Simulation summary

According to rev-vdW-DF2, atomic N adsorbed on Ir(111) precovered with 1.9 hfac per nm² (1.61 nm² cell, hfac: hexafluoroacetylacetonate) (remark: this method missed its lab check on clean surfaces) has a ΔE_f [NH3(g)/H2(g) reference] of 0.59 eV.
According to LAK on r2SCAN geometries, an O atom (bonded to 4 Zn; to 5 Zn without the defect; 2.60 Å from the defect) at an O vacancy holding one H (charge +1; as H on metal; the missing O was bonded to 1 Ga and 2 Zn; nearest metals Zn at 1.7 Å, Zn at 1.9 Å, Ga at 2.4 Å, Zn at 2.8 Å and Zn at 2.8 Å) in amorphous oxide of Ga and Zn in the atomic ratio 1:5 (remark: such values missed their lab check; a learned potential made the glass) has a C_Q(¹⁷O) of -2.03 MHz.
According to ωB97M-V//r2SCAN+rVV10 with a CCSD(T) cluster correction, the reaction GeCl2(g) + H* → GeHCl2* (insertion in a surface bond) at a surface Si atom on Si(111):H (cell cross-section 1.15 nm² parallel to the surface) (remark: not checked against measurements) has a reactant adsorption energy (negative if bound) of -0.35 eV and an E(product) − E(separated reactants) of -0.96 eV.
According to RPBE//rev-vdW-DF2, CH3CH2OH* dissociation to CH3CHOH* + H* on PF3/Rh(111) with 3.0 PF3 species/nm² (1.01 nm² of surface per periodic cell) (remark: any barrier to entering the layer is left out) has a transition-state energy relative to the gas-phase reactant of 0.89 eV.
According to PBEsol ΔSCF on r2SCAN+rVV10 geometries, a surface O atom (bonded to H and 3 La; donating an H bond to F; 0.2 Å below the adsorbate-free surface's top heavy atom) beside reacted ClF3 (split into ClF2 (on La) and F (on La)) on hydroxylated hexagonal La2O3(0001), with 10.0 OH per nm² (coverage 0.83 per nm²) (remark: its lab check passed, but had no case like this; one of several forms of this termination; the surface is metastable, as it has a lower form; other products may be lower; a little less sure, as it converged slowly) has a binding energy E_b of the oxygen 1s level with respect to the vacuum level of the surface without adsorbates (calibrated to one measured line) of 533.94 eV.
According to PBEsol on HSE06 geometries, Ge on C's site next to S on C's site in C (space group Fd-3m) (charge -1, spin 1/2, about Cs symmetry, nucleus: C with 4 C at 1.53 to 1.59 Å, 4.56 Å from the atom with the most spin) has an A_iso(¹³C) of 61.7 MHz, an anisotropic ¹³C HFC A_aniso (A∥ = A_iso + 2A_aniso) of -0.23 MHz and a Voronoi atomic spin population ρ of 0.019 electrons.
At the r2SCAN with HSE06 band edges level, a Mn_Bi center in ferroelectric SrBi2Ta2O9 (remark: less sure for a partly filled d or f shell; the host's gap is unsure; this method missed its lab check) shows a (-/0) thermodynamic transition level above the valence band edge of 2.82 eV and a (-/0) thermodynamic transition level below the conduction band edge of 0.95 eV.
At the HSE06 level, an O atom (bonded to 4 Zr at 2.13 to 2.27 Å; 2.3 Å from the defect's centre; 4.2 Å into the amorphous ZrO2 from the interface) at an O vacancy (charge 0; 5.5 Å into the amorphous ZrO2 from the interface) in a stack of non-crystalline ZrO2 layer over a non-crystalline Al2O3 underlayer (remark: one small model of the interface) shows a net charge on O from ground-state IAO population analysis of -0.80 e.
According to PBE0-D3(BJ)/SMD//B3LYP-D4, the aqueous cleavage of the Si-N bond of Si(OPO(OH)2)(OH)2-NHSiH3 (a cluster model of nitride in phosphoric acid) by HO2⁻ (keeping its O-O bond) (explicit solvation by 3 further H2O, 1 mol dm⁻³ etchant, by an associative mechanism) (remark: this method missed its lab check; the change with temperature is unreliable; ωB97M-V's Si-N barriers are far below those from measured etch rates) has a per-bond log10 TST rate (rate in s⁻¹) for 1 M etchant at T = 80 °C of 4.0.
According to RPBE on r2SCAN geometries, an Au_Ti center in orthorhombic TiSi (titanium silicide) (space group Pnma, #62) (remark: not checked against measurements) has a solution energy of Au relative to bulk Au and bulk Ti of 3.13 eV.
According to RPBE//rev-vdW-DF2, the reaction HfCpCl3* + H* → HfCl3* + CpH* on Si-terminated HfSi(210) (axes b < c < a) (remark: only an estimate, as no saddle converged) has an E_act vs. separately adsorbed reactants of 2.50 eV.
At the TASK level, a single oxygen vacancy flanked by 2 N that substitute for 2 O, near the interface of amorphous HfO2 on amorphous In2O3 (in the amorphous HfO2, 1.0 Å away from interface 1) (remark: one site in one model; one charge is only metastable; involves a charge at which two N have bonded as N2 or its anion; the defect moves or rebonds away from this site; includes a wider rearrangement of the stack; the same calculation in HSE06 missed its lab check) shows a Fermi level above the amorphous In2O3 VBM at which charge states +2 and +1 have equal formation energy of 3.01 eV and a Fermi level above the amorphous In2O3 VBM at which charge states +2 and 0 have equal formation energy of 2.28 eV.
According to r2SCAN molecular dynamics, one impact of a neutral 50 eV Ar atom on β-Si3N4 (0001) with surface densities of 6.0 F and 6.0 NH per square nanometre (polar angle 0°, aim 0.1 Å from highest Si, trajectory clearing F at 1.1 Å above the top by 0.93 Å and Si at 0.1 Å below the top by 0.10 Å, T_slab = 0 K, depth origin at the host's highest atom, positive downward) (remark: one trajectory, not a mean) has an instantaneous separation r between the projectile and its nearest neighbour at 26.1 fs of 1.55 Å, an instantaneous separation r between the projectile and its nearest neighbour at 39.7 fs of 2.04 Å, an instantaneous separation r between the projectile and its nearest neighbour at 58.6 fs of 2.26 Å, an instantaneous separation r between the projectile and its nearest neighbour at 76.5 fs of 2.84 Å, an instantaneous separation r between the projectile and its nearest neighbour at 93.5 fs of 3.04 Å and an instantaneous separation r between the projectile and its nearest neighbour at 110.2 fs of 3.33 Å.
According to HSE06//r2SCAN+rVV10, a rearranged form of hydroxylated tetragonal SrTiO3(001), SrO-ended, with OH that bridge two Sr and lattice OH, after adsorbing 3.3 HF per nm² (1.21 nm² cell) has a change in the vacuum level from the unmodified surface, with potentials aligned deep in the slab of 0.60 eV.
According to harmonic transition-state theory on RPBE//rev-vdW-DF2, the reaction Ni(CH2CHCH2)(Cp)* → Ni(cyclo[CCHCHCHCH])(CH2CHCH2)* + H* on Ni-terminated δ-Ni2Si(100) (axes b < a < c) precovered with 4.8 I per nm² (1.05 nm² of surface per periodic cell) (remark: the layer rearranges into a higher form than its reference, and a lower one may exist; may be too fast, as any rise to the separated fragments isn't counted; the reactant is unbound in this method, so this means little) has a log10 of the rate constant of the forward reaction in s⁻¹ at 200 °C of -17.5, a log10 of the rate constant of the forward reaction in s⁻¹ at 300 °C of -12.4 and a log10 of the rate constant of the forward reaction in s⁻¹ at 400 °C of -8.8.
At the PBEsol on HSE06 geometries level, B on Mg's site next to Na on Mg's site in MgO (space group Fm-3m) (charge -1, spin 1/2, about Cs symmetry) shows a summed spin population Σρ(B) of 0.51 electrons, a summed spin population Σρ(Mg) of 0.16 electrons, a summed spin population Σρ(Na) of 0.01 electrons and a summed spin population Σρ(O) of 0.32 electrons.
According to optB86b-vdW on r2SCAN geometries, a Bi_W center in trigonal W2C (tungsten carbide) (space group P-31m, #162) (chemical potentials bounded by the elemental phases or spontaneous vacancy formation, competing compounds not considered) (remark: not checked against measurements) has a defect formation energy of dissolved Bi, W-rich chemical potentials, bulk Bi reference of 5.47 eV and a defect formation energy of dissolved Bi, C-rich chemical potentials, bulk Bi reference of 5.39 eV.
According to HSE06, a Se_O center in bixbyite In2O3 (space group Ia-3, #206) (spin-polarized, total moment 0 μB at charge state +4 and 1 μB at charge state +3) (remark: it has rearranged away from the named sites; one charge is never the lowest (negative U)) has a configuration-coordinate difference ΔQ between the q = +4 and q = +3 equilibrium geometries of 5.35 amu^½ Å and a largest atomic displacement between the +4 and +3 charge states of 0.39 Å.
At the HSE06 ΔSCF on r2SCAN+rVV10 geometries level, a C atom (bonded to H, N and C; one of 2 alike) of intact adsorbed pyridine on hydroxylated monoclinic HfO2(001) surface (7.6 bridging OH/nm²) (surface coverage 0.95 nm⁻²) (remark: not checked against measurements) shows a C 1s XPS binding-energy shift relative to C bonded to H, N and C in gaseous C5H5N of -0.20 eV.
According to HSEsol, the (Si_Al + Vac_La) complex in rhombohedral LaAlO3 (most stable geometry for each charge state) (remark: rough, as the host's stress is far from linear; the supercell may bias an open shell's anisotropy; not checked against measurements) has a lowest principal value of the force dipole tensor at defect charge q = -1, Fermi level at the top of the valence band (positive when it dilates the crystal) of -12.9 eV, an intermediate principal component of the defect elastic dipole in charge state -1, Fermi energy at the valence-band maximum, positive for a defect that expands the host of -6.3 eV and a largest eigenvalue of the defect force-dipole tensor at charge -1, with the Fermi level at the valence band edge (positive when the defect expands the lattice) of -4.3 eV.
According to r2SCAN+rVV10, a C atom (bonded to 3 H and C; one of 3 alike) of intact adsorbed NEt3 on hydroxylated anatase TiO2(001), with 4.7 terminal OH per nm² (coverage 0.78 per nm²) (remark: the real surface's full reconstruction is left out; at best metastable, as a reacted form is lower) has a bond distance R(C–H) of 1.09 Å, a C–C bond length of 1.52 Å and a height h above the top non-H atom of the adsorbate-free slab of 1.4 Å.
At the HSE06 on r2SCAN geometries level, an O atom (bonded to 3 Ga at 1.86 to 1.90 Å) in amorphous oxide of Ga and Zn in the atomic ratio 5:1 (quenched sample no. 5, free of defects) (remark: such values missed their lab check; a learned potential made the glass) shows a C_Q(¹⁷O) of 6.38 MHz.
According to r2SCAN+rVV10, polar orthorhombic (Pca21) ZrO2 with Ga on 6.25% of the cation sites and compensating vacancies on 1.56% of the O sites ((001) film at 0% biaxial strain, one quasi-random Zr30Ga2O63 cell, uniform polarization reversal with the polar and spacer layers swapping roles) has a V/N_cation at the transition state of 33.78 Å^3 and a computed bandgap energy (at the transition state) of 4.0 eV.
At the RPBE//rev-vdW-DF2 level, the surface reaction HCOOH(ads) → HCOO(ads) + H(ads) on Cp-covered Ru(10-15) (1.8 Cp nm⁻²) (1.69 nm² of surface per periodic cell) shows an E_a from the adsorbed reactant of 0.36 eV and a reverse activation energy relative to the separately adsorbed products of 1.78 eV.
According to r2SCAN ΔSCF on r2SCAN+rVV10 geometries, a surface Cu atom (bonded to O, and to Cl of the adsorbate; 0.7 Å below the adsorbate-free surface's top heavy atom; Cu-O 1.88 Å, Cu-adsorbate Cl 2.23 Å) beside reacted Si(nPr)Cl3 (split into C3H7Cl2Si (on Cu and O) and Cl (on Cu)) on Cu2O(111) (clean surface) (surface coverage 0.81 nm⁻²) (remark: its lab check passed, but had no case like this; another termination may be more stable; the surface is metastable, as it has a lower form; includes a rearrangement of the slab; its calibration, in a metal, may not carry over; other products may be lower; less sure for a transition metal in a compound) has a binding energy E_b of the copper 2p3/2 level with respect to the vacuum level of the surface without adsorbates (calibrated to one measured line) of 937.80 eV.
According to r2SCAN on HSE06 geometries, the (As_N + Fe_Ga) complex in wurtzite GaN (charge 0, spin 5/2, about C3v symmetry, nucleus: Ga with 4 N at 1.94 to 1.96 Å, 3.22 Å from the atom with the most spin, mean of 6 alike) (remark: the isotropic part lacks core polarization; in a test radical the isotropic part was over 25% off the all-electron value) has an isotropic hf interaction constant a of ⁶⁹Ga of 8.93 MHz and an anisotropic part (A∥ − a_iso)/2 of the ⁶⁹Ga hyperfine interaction of 1.01 MHz.
According to LAK on r2SCAN geometries, an O atom (bonded to 1 In and 2 Ga; 2.67 Å from the defect) at interstitial H (charge +1; as a hydroxyl; nearest metals Ga at 2.2 Å, Ga at 2.5 Å, In at 2.6 Å, Ga at 2.8 Å and Ga at 3.0 Å) in amorphous In-Ga oxide (In:Ga = 1:5) (remark: such values missed their lab check; a learned potential made the glass) has a C_Q(¹⁷O) of 4.14 MHz.
According to HSE06 on r2SCAN geometries, a Zn atom (bonded to 4 O; 3.99 Å from the defect) at an O vacancy (charge 0; the missing O was bonded to 3 In and 1 Zn; nearest metals In at 2.0 Å, In at 2.2 Å, In at 2.5 Å, Zn at 3.3 Å and In at 3.5 Å) in amorphous In-Zn oxide (In:Zn = 5:1) (remark: such values missed their lab check; a learned potential made the glass; it may ionize in a larger cell) has a QCC C_Q for Zn-67 of 24.9 MHz.
At the r2SCAN+rVV10 level, the ligand transfer F* + SOCl2 → Cl* + SOFCl, which hands Cl to a top Si atom (originally bonded to 3 O and 1 F) on amorphous SiO2 with 4.1 F per nm² (1.45 nm² cell) (remark: one patch of a glass that a learned potential made; the surface is metastable, as it has a lower form) shows a ΔE_ZPE for the barrier measured from the adsorbed state of -0.03 eV, a ZPE correction to the transition-state energy (vs. separated reactants) of -0.02 eV, a ΔZPE_ads (before reaction) of 0.01 eV and a change in zero-point energy from the separated reactants to the separated products of -0.01 eV.
According to HSE06 on r2SCAN geometries, an O atom (bonded to 1 In and 2 Ga; 3.06 Å from the defect) at an O vacancy holding one H (charge -1; as H on metal; the missing O was bonded to 2 In and 1 Ga; nearest metals In at 1.6 Å, Ga at 1.8 Å, In at 2.5 Å, Ga at 3.1 Å and Ga at 3.3 Å) in amorphous In-Ga oxide (In:Ga = 1:2) (remark: such values missed their lab check; a learned potential made the glass; metals trap two of the electrons, and in HSE06 such forms are almost never as stable as charge +1) has a C_Q(¹⁷O) of 5.72 MHz.
At the r2SCAN molecular dynamics level, the recoil ejection of AlO from the surface of surface obtained by adding 21.8 O atoms per nm² to bare Al(111) (outward-normal kick to the whole AlO group incl. shared ligands, 4 Al-Al, 3 Al-O and 2 O-Al bonds to the surface, Al 0.66 Å below the highest atom, 0.83 nm² cell, 0 K) (remark: this method missed its lab check on differences between elements' cohesive energies; the threshold for a recoil of one of its atoms alone could be quite different) shows a minimum recoil energy for ejection of 14.6 eV and a threshold recoil energy normalized to the frozen-atom removal energy of 1.08.
At the r2SCAN molecular dynamics level, a recoiling Mo atom in MoS2 (2H polytype, bonded to 6 S, 150-atom cell at 0 K, at r2SCAN+rVV10's lattice, kicked along [-0.32 1 -0.68 -0.47], 16° from pointing at a bonded neighbour, on a line that passes 0.7 Å from the S atom 2.3 Å ahead, one trajectory after a recoil of 22.6 eV) shows a PE at 69.69 fs, referenced to the perfect lattice of 16.12 eV, a PE at 100.7 fs, referenced to the perfect lattice of 16.55 eV, a PE at 154.67 fs, referenced to the perfect lattice of 17.27 eV, a PE at 228.66 fs, referenced to the perfect lattice of 18.00 eV, a PE at 339.07 fs, referenced to the perfect lattice of 16.41 eV and a PE at 513.51 fs, referenced to the perfect lattice of 14.78 eV.